First-principles data

* o-Hf0.25Zr0.75O2 (Pca2₁, polar) with 4.69% of O sites vacant and uncompensated, fully relaxed, single Zr24Hf8O61 SQS: DFT (LDA) (remark: not checked against measurements) Hill bulk modulus 208 GPa, Hill shear modulus 106 GPa
* polar orthorhombic ZrO2 (space group Pca2_1) with 6.25% of the cations replaced by Nb and 3.12% of the anions replaced by N, fully relaxed, single Zr30Nb2O62N2 SQS: r²SCAN+rVV10 (remark: not checked against measurements) Hill bulk modulus 207 GPa, Hill shear modulus 108 GPa
* tetragonal (P42/nmc) Hf0.5Zr0.5O2:Al,F with Al at a cation-site fraction of 3.12% and F at an anion-site fraction of 1.56%, fully relaxed, single Zr16Hf15AlO63F SQS: r²SCAN+rVV10 (remark: not checked against measurements) Hill bulk modulus 189 GPa, Hill shear modulus 55 GPa
* Sc/Ta co-doped tetragonal HfO2 (P42/nmc) with 12.5% Sc and 12.5% Ta on the cation sites, fully relaxed, single Hf24Sc4Ta4O64 SQS: r²SCAN+rVV10 (remark: not checked against measurements; the tetragonal cell is distorted, and is tetragonal only on average) Hill bulk modulus 189 GPa, Hill shear modulus 61 GPa
* polar orthorhombic (Pca21) Hf0.5Zr0.5O2 with Al on 3.12% of the cation sites, Y on 3.12% of the cation sites and compensating vacancies on 1.56% of the O sites, stress-free, one quasi-random Hf15Zr15AlYO63 cell: r²SCAN+rVV10 (remark: not checked against measurements) Hill bulk modulus 207 GPa, Hill shear modulus 103 GPa
* polar orthorhombic ZrO2 with Ce substituting for 6.25% of the cations, fully relaxed, single Zr30Ce2O64 SQS: r²SCAN+rVV10 (remark: not checked against measurements) Hill bulk modulus 209 GPa, Hill shear modulus 104 GPa
* monoclinic (P21/c) HfO2 with Gd on 3.12% of the cation sites, Sc on 3.12% of the cation sites and compensating vacancies on 1.56% of the O sites, stress-free, one quasi-random Hf30GdScO63 cell: r²SCAN+rVV10 (remark: not checked against measurements) Hill bulk modulus 187 GPa, Hill shear modulus 100 GPa
* polar orthorhombic (Pca21) HfO2 with Pb on 3.12% of the cation sites and compensating vacancies on 1.56% of the O sites, stress-free, one quasi-random Hf31PbO63 cell: DFT (LDA) (remark: not checked against measurements) Hill bulk modulus 221 GPa, Hill shear modulus 113 GPa
* ZrO2:Y,Gd (P21/c monoclinic), Y on 6.25% and Gd on 6.25% of cation sites, compensating vacancies on 3.12% of O sites, fully relaxed, single Zr28Y2Gd2O62 SQS: r²SCAN+rVV10 (remark: not checked against measurements) Hill bulk modulus 180 GPa, Hill shear modulus 84 GPa
* tetragonal P42/nmc phase of ZrO2 with Y (6.25% of cation sites) and Ce (3.12% of cation sites), charge-balanced by vacancies on 1.56% of the O sublattice, fully relaxed, single Zr29Y2CeO63 SQS: r²SCAN+rVV10 (remark: not checked against measurements) Hill bulk modulus 194 GPa, Hill shear modulus 65 GPa
* polar orthorhombic HfO2 with Sn substituting for 12.5% of the cations, fully relaxed, single Hf28Sn4O64 SQS: DFT-HSE06 (remark: not checked against measurements) Hill bulk modulus 154 GPa, Hill shear modulus 103 GPa
* monoclinic ZrO2, space group P21/c, doped with strontium (3.12% of cation sites) and containing 1.56% compensating oxygen vacancies, fully relaxed, single Zr31SrO63 SQS: r²SCAN+rVV10 (remark: not checked against measurements) Hill bulk modulus 164 GPa, Hill shear modulus 88 GPa
* tetragonal (P42/nmc) ZrO2 with Sr on 6.25% of the cation sites and Mo on 6.25% of the cation sites, stress-free, one quasi-random Zr28Sr2Mo2O64 cell: r²SCAN+rVV10 (remark: not checked against measurements) Hill bulk modulus 181 GPa, Hill shear modulus 53 GPa
* Ge-doped polar orthorhombic (Pca2_1) ZrO2 with Ge on 6.25% of the cation sites and uncompensated vacancies on 3.12% of the O sites, fully relaxed, single Zr30Ge2O62 SQS: DFT-HSE06 (remark: not checked against measurements) Hill bulk modulus 175 GPa, Hill shear modulus 93 GPa
* m-phase ZrO2 (P21/c) with a titanium content of 37.5% of all cations, fully relaxed, single Zr20Ti12O64 SQS: r²SCAN+rVV10 (remark: not checked against measurements) Hill bulk modulus 144 GPa, Hill shear modulus 68 GPa
* polar orthorhombic (Pca21) HfO2 with Sc on 6.25% of the cation sites and Ta on 6.25% of the cation sites, stress-free, one quasi-random Hf28Sc2Ta2O64 cell: DFT-r2SCAN (remark: not checked against measurements) Hill bulk modulus 216 GPa, Hill shear modulus 116 GPa